Simulation summary

We ran DFT (PBEsol) on a (010)-oriented monoclinic IrTe₂ surface (C2/m) (6.0 Å thick film) and found that its density of states within about 0.2 eV of the Fermi energy is 0.606 states/eV per atom.
When the (11-20) surface of layered LiMoO2 (R-3m) (8.3 Å film) is calculated with DFT (PBEsol), the mean nearest-neighbour distance is 2.002 Å, the extent of the slab's atomic coordinates along the surface normal is 7.100 Å and the smallest interatomic separation is 1.941 Å.
When a (112̄0)-oriented rhombohedral ordered CdS₀.₇₅Te₀.₂₅ surface (R3̄m) (7.8 Å thick film) is calculated with DFT (PBEsol), the electron affinity is 4.81 eV.
We ran DFT-LDA on a (110)-oriented γ-CuBr surface (4.0 Å thick film) and found that its IP is 4.81 eV.
We ran DFT (PBEsol) on trigonal MgZnSSe (P3m1) and found that its cell parameter a is 3.967 Å and its unit-cell edge length c is 19.78 Å.
As measured, ThGe2 (ZrSi2 type, Cmcm) has a density of 8.66 g/cm³ (X-ray). We ran r2SCAN meta-GGA on ThGe2 (Cmmm) and found that its cell parameter a is 4.012 Å, its cell parameter along the b axis is 16.93 Å, its unit-cell edge length c is 4.152 Å, its crystal density is 8.886 g/cc, its mean nearest-neighbour distance is 2.833 Å and its smallest interatomic separation is 2.548 Å.
When an ultrathin sheet of monoclinic BiSb₃Se₄Te₂ (Pm) (layer count 1) is calculated with PBE+D3(BJ), the heat of formation is -0.15 eV atom⁻¹.
When a film with its surfaces parallel to the (101) planes of HfO₂ (approx. thickness 9 Å, S instead of the outermost O) is calculated with HSE06@PBE, the calculated VBM–CBM gap is 3.61 eV.
When a neutral As-on-Nb antisite defect (AsNb) (site 2 of 2) in trigonal NbMoAs₂ (P3̄m1) (32-atom simulation cell, with respect to the elemental phases) is calculated with PET-MAD-S 1.6 (machine-learned potential), the formation enthalpy is 3.66 eV.
We ran DFT-LDA on a (0001)-oriented rhombohedral W₃Mn surface (R3̄m) (5.3 Å thick film) and found that its surface energy σ is 3.55 J/m2.
We ran r²SCAN+D3(BJ) on a neutral Cs-site vacancy (VCs) in cubic Cs₂SnI₆ (Fm3̄m) (36-atom simulation cell, with respect to the elemental phases) (remark: doubtful: it includes the strain energy of another functional's geometry) and found that its formation enthalpy is 4.96 eV.
When orthorhombic ordered Sn₀.₅Si₀.₅O₂ (Cmmm) is calculated with DFT-LDA, the atomic volume is 9.7 Å^3/atom.
When a neutral Nb-on-W antisite defect (NbW) (site 3 of 3) in orthorhombic NbW₃S₈ (Pmm2) (24-atom simulation cell, with respect to the elemental phases) is calculated with MACE-MPA-0 (machine-learned potential) (remark: doubtful: it includes the strain energy of another functional's geometry), the formation enthalpy is -0.40 eV.
We ran DFT-LDA on a (010)-oriented orthorhombic TiNiGe surface (Pnma) (5.6 Å thick film) and found that its vacuum work function is 4.80 eV.
When a (112̄0)-oriented trigonal ordered In₀.₅Ga₀.₅Sb surface (P3m1) (4.5 Å thick film) is calculated with DFT (PBE) (remark: doubtful: it includes the strain energy of another functional's geometry), the surface energy σ is 0.31 J/m2.
When triclinic In₄AlSbAs₄ (P1) is calculated with PET-OMat-S (machine-learned potential), the compression modulus is 48 GPa.
We ran HSE06@PBE on a (010)-oriented monoclinic Ga₂S₃ surface (12.8 Å thick film) and found that its electron affinity is 3.84 eV.
When orthorhombic Lu₂InAl₂As (Amm2) is calculated with DFT (PBE), the heat of formation is -0.48 eV atom⁻¹.
When tetragonal ordered WGe₀.₅Si₁.₅ (P4mm) is calculated with MACE-MPA-0 (machine-learned potential) (remark: without LO-TO splitting), the ω_max(Γ) is 405 1/cm.
When rhombohedral GaInO₃ (R3̄) is calculated with MACE-MPA-0+D3(BJ) (machine-learned potential), the compression modulus is 180 GPa.
When an ultrathin sheet of Ge₃H is calculated with r2SCAN meta-GGA, the calculated direct gap Eg,dir is 0.375 eV.
We ran PET-OMAD-S (machine-learned potential) on a (112̄0)-oriented trigonal InGa₂Sb₂Bi surface (P3m1) (4.5 Å thick film) and found that its surface energy σ is 0.38 J/m2.
We ran DFT (PBEsol) on a (112̄0)-oriented rhombohedral ordered InAs₀.₄Sb₀.₆ surface (R3m) (6.7 Å thick film) and found that its electron affinity is 4.50 eV.
When the (100) surface of InGa2As3 (I-4m2) (10.4 Å film) is calculated with HSE06 hybrid DFT, the electron affinity is 3.87 eV.